Simulation summary

## orthorhombic LuTaN2O (Pmc2_1, #26), neutral vacant N site (site 2 of 3), 40-atom cell, from the pure elements
PET-OMAD-S (machine-learned potential) results
E_f: 2.42 eV

## trigonal ordered Sn0.0625Ge0.75Si0.1875 (P3m1, #156), Sb-on-Si substitution (site 2 of 3), 1 in 9
SOGGA11 results
remark: doubtful: it includes the strain energy of another functional's geometry
substitution energy: 0.70 eV